{"compound": "monoclinic AsPd2Te", "space_group": "P2_1/c", "method": "r2SCAN", "current spin polarisation (positive for majority spin) [%]": 0.00, "minimum plasma frequency over all directions [eV]": 2.51, "plasma frequency maximized over polarization directions [eV]": 4.06, "resistivity scaling figure of merit ρ0 × λ [10⁻¹⁶ Ω m²]": 20.2, "ρ × λ (best axis) [10⁻¹⁶ Ω m²]": 13.9, "resistivity times electron mean free path along the axis where the product is largest [10⁻¹⁶ Ω m²]": 30.3}
{"compound": "trigonal AsTe5Zr4", "space_group": "P3m1", "method": "r2SCAN+rVV10", "current spin polarisation (positive for majority spin) [%]": 0.00, "Fermi velocity (RMS average) [10⁵ m/s]": 4.50, "minimum plasma frequency over all directions [eV]": 0.43, "resistivity scaling figure of merit ρ0 × λ [10⁻¹⁶ Ω m²]": 31.7, "ρ × λ (best axis) [10⁻¹⁶ Ω m²]": 21.5, "resistivity times electron mean free path along the axis where the product is largest [10⁻¹⁶ Ω m²]": 712.0}
{"compound": "hexagonal scandium magnesium nitride Sc2MgN", "space_group": "P6_3/mmc", "method": "r2SCAN", "current spin polarisation (positive for majority spin) [%]": 0.00, "minimum plasma frequency over all directions [eV]": 0.53, "plasma frequency maximized over polarization directions [eV]": 3.18, "resistivity scaling figure of merit ρ0 × λ [10⁻¹⁶ Ω m²]": 24.1, "ρ × λ (best axis) [10⁻¹⁶ Ω m²]": 16.4, "resistivity times electron mean free path along the axis where the product is largest [10⁻¹⁶ Ω m²]": 445.0}
{"compound": "tetragonal Ca-Nb-Tc compound CaNb2Tc3", "space_group": "P4/mmm", "method": "r2SCAN", "current spin polarisation (positive for majority spin) [%]": -2, "minimum plasma frequency over all directions [eV]": 3.38, "plasma frequency maximized over polarization directions [eV]": 5.92, "resistivity scaling figure of merit ρ0 × λ [10⁻¹⁶ Ω m²]": 9.0, "ρ × λ (best axis) [10⁻¹⁶ Ω m²]": 7.3, "resistivity times electron mean free path along the axis where the product is largest [10⁻¹⁶ Ω m²]": 17.5}
{"compound": "cubic gold antimonide AuSb", "space_group": "Fm-3m", "method": "r2SCAN", "current spin polarisation (positive for majority spin) [%]": 0.00, "minimum plasma frequency over all directions [eV]": 9.98, "plasma frequency maximized over polarization directions [eV]": 9.98, "resistivity scaling figure of merit ρ0 × λ [10⁻¹⁶ Ω m²]": 7.0, "ρ × λ (best axis) [10⁻¹⁶ Ω m²]": 7.0, "resistivity times electron mean free path along the axis where the product is largest [10⁻¹⁶ Ω m²]": 7.0}
{"compound": "MgTc", "space_group": "Pm-3m", "method": "r2SCAN+rVV10", "current spin polarisation (positive for majority spin) [%]": 32, "Fermi velocity (RMS average) [10⁵ m/s]": 6.25, "minimum plasma frequency over all directions [eV]": 6.34, "resistivity scaling figure of merit ρ0 × λ [10⁻¹⁶ Ω m²]": 8.5, "ρ × λ (best axis) [10⁻¹⁶ Ω m²]": 8.5, "resistivity times electron mean free path along the axis where the product is largest [10⁻¹⁶ Ω m²]": 8.5}
{"compound": "tetragonal AsGeTe2", "space_group": "P4/mmm", "method": "r2SCAN+rVV10", "current spin polarisation (positive for majority spin) [%]": 0.00, "Fermi velocity (RMS average) [10⁵ m/s]": 10.98, "minimum plasma frequency over all directions [eV]": 7.72, "resistivity scaling figure of merit ρ0 × λ [10⁻¹⁶ Ω m²]": 9.5, "ρ × λ (best axis) [10⁻¹⁶ Ω m²]": 9.1, "resistivity times electron mean free path along the axis where the product is largest [10⁻¹⁶ Ω m²]": 10.0}
{"compound": "Bi4SeS2", "space_group": "R-3m", "method": "r2SCAN+rVV10", "current spin polarisation (positive for majority spin) [%]": 0.00, "Fermi velocity (RMS average) [10⁵ m/s]": 4.18, "minimum plasma frequency over all directions [eV]": 0.84, "resistivity scaling figure of merit ρ0 × λ [10⁻¹⁶ Ω m²]": 126.9, "ρ × λ (best axis) [10⁻¹⁶ Ω m²]": 97.8, "resistivity times electron mean free path along the axis where the product is largest [10⁻¹⁶ Ω m²]": 314.1}
{"compound": "CsPt2Bi2", "space_group": "C2/m", "method": "r2SCAN+rVV10", "current spin polarisation (positive for majority spin) [%]": 0.00, "Fermi velocity (RMS average) [10⁵ m/s]": 6.12, "minimum plasma frequency over all directions [eV]": 0.85, "resistivity scaling figure of merit ρ0 × λ [10⁻¹⁶ Ω m²]": 25.0, "ρ × λ (best axis) [10⁻¹⁶ Ω m²]": 15.1, "resistivity times electron mean free path along the axis where the product is largest [10⁻¹⁶ Ω m²]": 320.6}
{"compound": "rhombohedral Y-Ag-Al compound Y2AgAl3", "space_group": "R-3m", "method": "r2SCAN", "current spin polarisation (positive for majority spin) [%]": 0.00, "minimum plasma frequency over all directions [eV]": 4.42, "plasma frequency maximized over polarization directions [eV]": 4.85, "resistivity scaling figure of merit ρ0 × λ [10⁻¹⁶ Ω m²]": 13.4, "ρ × λ (best axis) [10⁻¹⁶ Ω m²]": 11.5, "resistivity times electron mean free path along the axis where the product is largest [10⁻¹⁶ Ω m²]": 14.6}
{"compound": "trigonal cobalt gallium germanide Co2GaGe2", "space_group": "P-3m1", "method": "r2SCAN", "current spin polarisation (positive for majority spin) [%]": 0.00, "minimum plasma frequency over all directions [eV]": 2.98, "plasma frequency maximized over polarization directions [eV]": 4.38, "resistivity scaling figure of merit ρ0 × λ [10⁻¹⁶ Ω m²]": 16.7, "ρ × λ (best axis) [10⁻¹⁶ Ω m²]": 13.7, "resistivity times electron mean free path along the axis where the product is largest [10⁻¹⁶ Ω m²]": 29.9}
{"compound": "tetragonal yttrium hafnium nitride YHf4N4", "space_group": "I4/m", "method": "r2SCAN", "current spin polarisation (positive for majority spin) [%]": 0.00, "minimum plasma frequency over all directions [eV]": 3.99, "plasma frequency maximized over polarization directions [eV]": 4.70, "resistivity scaling figure of merit ρ0 × λ [10⁻¹⁶ Ω m²]": 16.9, "ρ × λ (best axis) [10⁻¹⁶ Ω m²]": 15.2, "resistivity times electron mean free path along the axis where the product is largest [10⁻¹⁶ Ω m²]": 17.9}